Computed values

- AgIn5 [P4/mmm, tetragonal]: r²SCAN+rVV10 average volume per atom 23.8 Å³ per atom
- In2SnTeO8(010) [Cmmm, orthorhombic], 3.5 Å thick film: DFT-HSE06 avg. NN distance r_NN 1.988 Å, film thickness t from the outermost nuclear positions 2.513 Å, shortest interatomic distance 1.924 Å
- scandium polonide(11-20) [P6_3/mmc, hexagonal], 4.0 Å thick film: DFT-r2SCAN avg. NN distance r_NN 2.983 Å, film thickness t from the outermost nuclear positions 2.825 Å, shortest interatomic distance 2.983 Å
- Cu5Al2(0001) [R-3m, rhombohedral], 14.3 Å thick film: r²SCAN+rVV10 D(E) averaged from about 0.2 eV below to about 0.2 eV above E_F 0.355 states/eV per atom
- Sr2Rh3Sb4(001) [Fmmm, orthorhombic], 13.3 Å thick film: DFT-PBEsol electron work function 3.66 eV
- Pt3S2Se2Te2 [Cm]: OFR2 D(E) averaged from about 0.2 eV below to about 0.2 eV above E_F 0.272 states/eV per atom
- Co2AsTe2, Sn-for-As substitution (Sn_As) in a sheet, 1 out of 7: DFT-r2SCAN (remark: doubtful) electron work function 4.86 eV
- BaTiH4 [R-3m, rhombohedral]: PET-OMat-S (machine-learned potential) E_f -0.22 eV/atom
- Sr4RuGaO8 [Cmmm]: DFT (LDA) (remark: not the ground state; doubtful: the moment doesn't fit the electron count, so bands are partly filled on this k-mesh) maximum spin magnetic moment on a single atom 1.751 Bohr magnetons
- InAl3P4 [R3m], Tl substituting for In, 1 in 4: TM (remark: doubtful: it includes the strain energy of another functional's geometry) energy of substitution 1.04 eV
- TiWMn4 [F-43m, cubic], Zr-for-Ti substitution (Zr_Ti), 1 out of 4: r²SCAN+rVV10 D(E) averaged from about 0.4 eV below to about 0.4 eV above E_F 1.328 states/eV per atom
- wurtzite magnesium selenide [P6_3mc, hexagonal], Ir-for-Mg substitution (Ir_Mg), 6.25% Ir doping: AM05 total spin magnetic moment of the cell 3.001 Bohr magnetons, maximum spin magnetic moment on a single atom 1.694 Bohr magnetons
- PbClI(100) [P4/nmm, tetragonal], 14.2 Å thick film: WC (remark: doubtful: it includes the strain energy of another functional's geometry) surface energy 0.12 J/m2
- U3Bi4 [I-43d, cubic], Pb-for-Bi substitution (Pb_Bi), 12.5% Pb doping: DFT (LDA) D(E) averaged from about 0.4 eV below to about 0.4 eV above E_F 3.080 states/eV per atom, spin polarization near E_F 76.72 %, total spin magnetic moment of the cell 12.35 Bohr magnetons, maximum spin magnetic moment on a single atom 2.011 Bohr magnetons
- Ag2SnTe3(110) [Cmc2_1, orthorhombic], 20.2 Å thick film: DFT-PBEsol surface energy 0.26 J/m2
- orthorhombic bismuth metasilicate [Cmc2_1, orthorhombic], Sb-for-Si substitution (Sb_Si), 1 out of 4: GW (G0W0@HSE06) (remark: doubtful) computed largest gap near E_F 2.019 eV
- SrNiF4, thin (010)-oriented layer, film thickness ~7 Å, plane indexed on the ordered lattice, H replacing the outermost F atoms: vdW-DF-cx maximum spin magnetic moment on a single atom 1.558 Bohr magnetons
- CrNbF6 [P4/mmm]: DFT (LDA) D(E) averaged from about 0.4 eV below to about 0.4 eV above E_F 0.455 states/eV per atom, spin polarization near E_F -3.73 %, maximum spin magnetic moment on a single atom 3.069 Bohr magnetons
- HfNbMo2N4 [P3m1, trigonal], neutral Nb vacancy defect (Vac_Nb), 32-atom supercell, referenced to the pure elements: DFT-r2SCAN formation energy E_f 1.56 eV
- CaRu2O6 [P-31m, trigonal], neutral Ca antisite on the Ru site (Ca_Ru), supercell of 27 atoms: PBEsol+SOC (remark: doubtful: a missing or small moment may come from starting with too little spin, or none) total spin magnetic moment of the cell 0.169 Bohr magnetons, maximum spin magnetic moment on a single atom 0.039 Bohr magnetons
- Zr2Ag3(110) [I4/mmm, tetragonal], 9.5 Å thick film: r²SCAN+SOC electron work function 4.01 eV
- Hf2TiNbN4 [I-4m2], (100) surface, 11.0 Å film: DFT-PBEsol electron work function 2.67 eV
- Ni3Fe [P4/nmm], (100) surface, 4.9 Å film: DFT-PBEsol D(E) averaged from about 0.2 eV below to about 0.2 eV above E_F 1.721 states/eV per atom, spin polarization near E_F -77.74 %, maximum spin magnetic moment on a single atom 2.852 Bohr magnetons
- LaCo2(11-20) [P6/mmm, hexagonal], 9.7 Å thick film: DFT-PBEsol surface energy 1.69 J/m2
- Hf2SeS3 [Pm, monoclinic]: rVV10 B_0 38 GPa
- V5Co [Cmmm, orthorhombic]: DFT-HSE06 (remark: doubtful: it includes the strain energy of another functional's geometry) E_f -0.02 eV/atom
- NbW8 [I4/mmm], (100) surface, 19.0 Å film: BEEF-vdW (remark: doubtful: it includes the strain energy of another functional's geometry) surface energy 4.18 J/m2
- MgNbZn2(110) [P4/mmm, tetragonal], 8.3 Å thick film: mBEEF (remark: doubtful: it includes the strain energy of another functional's geometry) surface energy 1.36 J/m2
- CaAuP [P6_3/mmc, hexagonal], Sn-for-P substitution (Sn_P), 1 out of 8: DFT (LDA) (remark: doubtful: it includes the strain energy of another functional's geometry) energy of substitution 1.13 eV
- HfIrCoIn(110) [F-43m, cubic], 6.7 Å thick film: DFT (LDA) D(E) averaged from about 0.2 eV below to about 0.2 eV above E_F 0.769 states/eV per atom, maximum spin magnetic moment on a single atom 0.000 Bohr magnetons
- MoRu3Al2 [Cmmm, orthorhombic]: DFT-r2SCAN E_f -0.57 eV/atom
- VIr2Co [P4/mmm], Ti substituting for V, 1 in 8: MACE-MPA-0 (machine-learned potential) energy of substitution -0.85 eV